Simulation summary

| compound | case | theory | remark | barrier height from the separately adsorbed reactants [eV] |
|---|---|---|---|---|
| CH3NCH2* + O* → CH3NCH* + OH* on Ru(0001) | - | RPBE//rev-vdW-DF2 | - | 1.32 |
| CHCHCHCH(CH)O* + O* → CHCHCHCH(C)O* + OH* on Mo(111) | - | r2SCAN+rVV10//rev-vdW-DF2 | the same calculation in rev-vdW-DF2 missed its lab check | 1.10 |
| surface reaction between N(CH3)2* and H2O* giving HN(CH3)2* and OH* on tungsten (110) | - | r2SCAN+rVV10//rev-vdW-DF2 | the same calculation in rev-vdW-DF2 missed its lab check | 0.46 |
| CH2CHCHCO* + O* → CHCHCHCO* + OH* on Rh(211) | - | RPBE//rev-vdW-DF2 | - | 1.62 |
| reaction Co(tmeda)Cl* + Al(CH3)3Cl* → Co(tmeda)(CH3)Cl* + Al(CH3)2Cl* on Al/Co-terminated CoAl(110) | tmeda: tetramethylethylenediamine | rev-vdW-DF2 | this method missed its lab check; a lower minimum lies just before the saddle; only an estimate, as no saddle converged | 0.61 |
| reaction NH3* + Br* → NH2* + HBr* on Al-terminated γ-TiAl(110) | - | optB88-vdW//rev-vdW-DF2 | the same calculation in rev-vdW-DF2 missed its lab check; a lower minimum lies just before the saddle | 1.48 |
| the reaction Ir(chd)* + O* → Ir* + cyclo[CH(O)CHCH2CH2CHCH]* on Ir(211) | chd: 1,3-cyclohexadiene | optB88-vdW//rev-vdW-DF2 | the same calculation in rev-vdW-DF2 missed its lab check; the barrier may be far too high, as the path may not begin at the reactant's lowest pose | 3.51 |
| the reaction Al(CH3CH(CH2)CH3)3F* + TiF3* → Al(CH3CH(CH2)CH3)2F* + Ti(CH3CH(CH2)CH3)F3* on Al-terminated Al3Ti(110) | - | r2SCAN+rVV10//rev-vdW-DF2 | the same calculation in rev-vdW-DF2 missed its lab check; may include the slab's own magnetism; the barrier may be too low, as DFT didn't follow the whole path | 0.42 |